Simulation summary

crystal; system; functional; remark; energy of the defect at the boundary minus that of the same defect in bulk Al3Sc [eV]
diffusion of the pair of substitutional S and a vacancy on Al sites along the coincidence interface of Al3Sc(111) with Ti(0001); matched at 1:4 surface cells, rotated by 0°, Ti strained by -1.6% and -1.6%; RPBE; "the same calculation in r2SCAN missed its lab check; an idealized interface"; -0.75
diffusion of the pair of substitutional S and a vacancy on Al sites along the coincidence interface of Al3Sc(111) with N-terminated wurtzite AlN(000-1); 4:13 lattice match, 13.9° rotation, strains of 3.2% and 3.2% in AlN; DFT (PBEsol); "the same calculation in r2SCAN missed its lab check; an idealized interface"; -2.18
diffusion of the pair of substitutional Cl and a vacancy on Al sites along the Σ3 (112)[1-10] symmetric tilt grain boundary in L12 Al3Sc; -; DFT (r2SCAN); not checked against measurements; -1.78